{"formula": "cation-first Al3InP3As-on-Si2Ge5Sn heterojunction at a strain of −1.6%", "xc": "DFT (PBEsol)", "magnitude of the lattice strain in the barrier layer [%]": 0.139}
{"formula": "cation-first InAs-on-AlGaSb2 heterojunction at a strain of +0.25%", "xc": "DFT (PBEsol)", "magnitude of the lattice strain in the barrier layer [%]": 1.04}
{"formula": "cation-first ZnTe-on-Ga3InSb4 heterojunction at a strain of −2.5%", "xc": "DFT (PBEsol)", "magnitude of the lattice strain in the barrier layer [%]": 0.125}
{"formula": "cation-first In2PAs-on-Al3GaSb4 heterojunction at a strain of −1.7%", "xc": "DFT (PBEsol)", "magnitude of the lattice strain in the barrier layer [%]": 0.995}
{"formula": "Si3Ge/Si heterostructure containing Al–P pairs (Si strain +1.4%)", "xc": "DFT (PBEsol)", "magnitude of the lattice strain in the barrier layer [%]": 0.288}
{"formula": "cation-first GaInPSb-on-InAs heterojunction at a strain of −1.2%", "xc": "DFT (PBEsol)", "magnitude of the lattice strain in the barrier layer [%]": 0.454}
{"formula": "Al3GaP2As2 on Ga4PAs3 at +0% strain, cation first", "xc": "DFT (PBEsol)", "magnitude of the lattice strain in the barrier layer [%]": 0.680}
{"formula": "cation-first Mg2ZnCdSe4-on-GaInAs2 heterojunction at a strain of +0%", "xc": "DFT (PBEsol)", "magnitude of the lattice strain in the barrier layer [%]": 0.403}
{"formula": "cation-first InP-on-InAs heterojunction at a strain of +0.25%", "xc": "DFT (PBEsol)", "magnitude of the lattice strain in the barrier layer [%]": 3.81}
{"formula": "cation-first AlGaAs2-on-GaAs heterojunction at a strain of −0.5%", "xc": "DFT (PBEsol)", "magnitude of the lattice strain in the barrier layer [%]": 0.632}
{"formula": "In2PAs strained by +0% and capped with MgCdTe2, anion layer first", "xc": "DFT (PBEsol)", "magnitude of the lattice strain in the barrier layer [%]": 7.46}
{"formula": "InP on Ga3InAs4 at +0.25% strain, cation first", "xc": "DFT (PBEsol)", "magnitude of the lattice strain in the barrier layer [%]": 1.65}
{"formula": "cation-first MgZn3Se4-on-Ga3InAs4 heterojunction at a strain of +0.32%", "xc": "DFT (PBEsol)", "magnitude of the lattice strain in the barrier layer [%]": 1.33}
{"formula": "cation-first Ge7Sn-on-GaAs heterojunction at a strain of +0.7%", "xc": "DFT (PBEsol)", "magnitude of the lattice strain in the barrier layer [%]": 1.44}
{"formula": "In4PAs3 on AlIn3As4 at +0.5% strain, cation first, with Ge–Ge pairs", "xc": "DFT (PBEsol)", "magnitude of the lattice strain in the barrier layer [%]": 0.345}
{"formula": "cation-first GaIn3As4-on-AlGa3As2Sb2 heterojunction at a strain of +0.8%", "xc": "DFT (PBEsol)", "magnitude of the lattice strain in the barrier layer [%]": 0.660}